- oxygen vacancy with 2 incorporated hydrogen atoms near the interface of monoclinic HfO2(001) on amorphous SiO2, 2.5 Å into the monoclinic HfO2 from interface 1: DFT-HSE06 (remark: one site in one model; the passivant doesn't stay bonded at the defect; its depth differs with its charge; not checked against measurements) binding energy (positive if bound) relative to 2 free H atoms (Fermi level at the VBM of monoclinic HfO2) 9.81 eV